DFT results

With DFT-PBE, we obtain for a sheet of MoReS4 a N(E) within ~0.2 eV of E_F of 0.498 states/eV per atom.